Computed values

Task: estimate the DFT (r2SCAN) result for monoclinic AgO12S4Zn15 (Cm, no. 8).
Answer: calculated band gap 0.07 eV

Task: estimate the DFT (r2SCAN) result for monoclinic CuNb2O6(010) (P21/c, no. 14).
Answer: E_vac − E_VBM 6.70 eV